First-principles data

Calculations on In substituting for Si (site 2 of 4) in zirconium titanium silicide Zr₃TiSi₄ (Pm) (substituted fraction x = 1/16) with rSCAN yield an electronic density of states near the Fermi level (within about 0.4 eV) of 0.345 states/eV per atom.
With PBE+D3(BJ), we obtain for S substituting for Cl in BiTeCl (bismuth tellurochloride) (P6₃mc) (substituted fraction x = 1/8) an a-axis length of 4.229 Å, a unit cell dimension c of 12.38 Å, a ⟨d⟩ from the doped site to its 3 NNs of 2.814 Å and a relative change in mean atomic volume of -1.320 %.
With PBE+D3(BJ), we obtain for the (11-20) surface of SnSi3C4 (P3m1) (8.0 Å film) an EA of 4.46 eV.
Calculations on VTaC2 (R-3m) with LDA yield a mean atomic volume of 9.8 Å3/atom.
Calculations on the (100) surface of indium aluminum arsenide InAl₂As₃ (I-4m2) (t_film = 4.1 Å) with HSE06@PBE yield an ionization energy of 5.70 eV.
With r²SCAN+D3(BJ)-ATM, we obtain for α-lithium aluminate an elastic stiffness c44 of 73.89 GPa.
With PET-MAD-S 1.6 (machine-learned potential), we obtain for Cu2In2STe3 (C2) a mean atomic volume of 27.7 Å3/atom.
Calculations on SiGe₂N₄(010) surface (P2₁/m) (t_film = 6.0 Å) with GGA-PBEsol yield an average nearest-neighbor distance of 1.737 Å, a slab thickness d between the centres of the outermost atoms of 5.128 Å and a minimum interatomic distance of 1.634 Å.
Calculations on InGaSSe (R3m) with PET-MAD-S 1.6+D3(BJ) (machine-learned potential) yield a VRH shear modulus G of 19.52 GPa, a Hill-averaged Young's modulus of 49.14 GPa, an elastic stiffness c11 of 87.48 GPa, an elastic stiffness c12 of 26.91 GPa, an elastic stiffness c13 of 12.31 GPa and an elastic stiffness c33 of 46.89 GPa.
With PET-MAD-S 1.6 (machine-learned potential), we obtain for the gallium aluminum antimonide GaAl₄Sb₅ (Imm2) a mean atomic volume of 29.4 Å3/atom.
With MACE-MPA-0 (machine-learned potential), we obtain for La substituting for Zr in anatase-type ZrO2 (I41/amd) (1 in 18) a substitutional energy of 1.28 eV.
With GGA-PBEsol, we obtain for SiGe(10-10) surface (P6₃mc) (d_slab = 13.6 Å, hydrogen termination) an EA of 3.81 eV.
With GGA-PBE, we obtain for W₂MoSiGe₅ (C2) a mean atomic volume of 15.1 Å3/atom.
Calculations on Ga2Al3As3Sb2 (R3m) with GGA-PBEsol yield an a-axis length of 4.152 Å, a unit cell dimension c of 50.93 Å, a theoretical density of 4.511 g/cc, an average nearest-neighbor distance of 2.509 Å and a minimum interatomic distance of 2.457 Å.
With RPBE, we obtain for the (100) surface of magnesium manganese germanide MgMnGe (P4/nmm) (t_film = 3.9 Å) an electronic density of states near the Fermi level (within about 0.2 eV) of 0.669 states/eV per atom, a degree of spin polarisation around E_F of 3.26 % and a maximum site-projected spin moment of 3.254 μB.
With GGA-PBE, we obtain for the (010) surface of CaV₂O₆ (calcium metavanadate) (C2/m) (t_film = 7.3 Å) an EA of 4.32 eV.